Simulation summary

Zn3S2Se [Cm], P substituting for Se (site 2 of 2), 1 in 6 | DFT-PBE | ΔE_sub 1.89 eV
tetragonal hafnium(IV) oxide, (100) face, thickness t = 5.4 Å | optB88-vdW | ionization potential (IP) 5.02 eV
B2 ScAg [Pm-3m], (110) surface, 7.2 Å film | r2SCAN+rVV10 (remark: doubtful: it includes the strain energy of another functional's geometry) | surface energy 1.43 J/m^2
orthorhombic diniobium pentoxide (Nb2O5) [Pbam], W_{Nb} center, sublattice concentration 1/8 | DFT-r2SCAN (remark: doubtful) | ΔE_sub 2.68 eV
CaGa2C2 [P2/m] | DFT-PBEsol (remark: doubtful: it includes the strain energy of another functional's geometry) | enthalpy of formation 0.50 eV per atom
SnGeSe4 [P2/m], sheet, 3 layers | PBE+D3(BJ) | cleavage energy 0.39 J/m^2
TaNbO3Se [P31m] | optB86b-vdW (remark: doubtful: it includes the strain energy of another functional's geometry) | energy of mixing ΔE_mix (reference states: Ta2O3Se and Nb2O3Se, both in space group P3m1) -2.748 meV atom⁻¹
BiSb3Se6, Sn_{Sb} center (site 1 of 3) in a sheet, sublattice concentration 1/6 | DFT (LDA) | vacuum work function 5.54 eV
monoclinic BiSb3Se2Te4 [Cm] | MACE-MPA-0+D3(BJ) (machine-learned potential) | mean atomic volume 30.5 Å^3/atom
Ga5AlSb6 [P3m1], neutral Sb vacancy (site 4 of 6), 36-atom cell | DFT-PBE (remark: doubtful) | total spin moment m_s of the cell 0.333 Bohr magnetons | maximum spin magnetic moment on a single atom 0.023 Bohr magnetons
cubic Mg2AgZn [Fm-3m], (110) face, thickness t = 11.7 Å | DFT-r2SCAN | vacuum work function 4.07 eV
CrBr2Cl, nanosheet | DFT-PBEsol | magnetic moment 0.75 μ_B/atom
cubic CsRbLiInCl6 [F-43m], Cd_{In} center, sublattice concentration 1/4 | DFT-PBEsol | calculated largest gap near E_F 3.051 eV | calculated energy separation between the highest filled and lowest empty states 0.000 eV
EuCd2As2 [P-3m1] | DFT-PBE | calculated energy band gap 0.00 eV
CrB-type vanadium monoboride, (001) face, thickness t = 8.9 Å | DFT-PBE | average distance from each atom to its closest neighbor 1.973 Å | distance between the top and bottom atomic planes of the slab 7.304 Å | minimum distance between any two atoms 1.739 Å
NaCd [Pmmn] | PBE+D2 | DOS within ~0.2 eV of E_F 0.388 states/eV per atom
orthorhombic La2Zn6SnGe2 [Amm2] | vdW-DF2 | enthalpy of formation -0.33 eV per atom
orthorhombic Ti4Ta2MoWSi8 [Amm2] | PET-MAD-S 1.6 (machine-learned potential) | aggregate shear-wave velocity V_S 3.119 km/s | Debye temperature from elastic constants 422.9 K
monoclinic W4MoS5Se5 [Cm], neutral Se_{S} center (site 4 of 5), 30-atom host supercell | PBE0@PBE (remark: doubtful: the step to a band edge, which was taken from another method's bands, may not hold here) | calculated largest gap near E_F 1.993 eV | calculated energy separation between the highest filled and lowest empty states 1.993 eV
tetragonal strontium pernitride (SrN2) [I4/mmm], (100) face, thickness t = 13.5 Å | DFT-PBE | vacuum work function 2.22 eV
PdInSn [P3m1], neutral Sn vacancy, 27-atom cell, from the pure elements | DFT-r2SCAN (remark: doubtful: it includes the strain energy of another functional's geometry) | E_form 0.51 eV
InGa2As3 [Cm] | PBE0 | calculated energy band gap 1.56 eV
monoclinic LaTi3Si4 [Pm], Sb_{Si} center (site 3 of 4), 25% Sb-doped | DFT-r2SCAN | unit-cell edge length a 5.389 Å | unit-cell parameter b 3.869 Å | average bond length at the dopant site (9 nearest neighbors) 2.910 Å
orthorhombic antimony monophosphide (SbP) [Aem2], nanosheet, 4 layers thick | PBE+D3(BJ) | calculated energy band gap 0.00 eV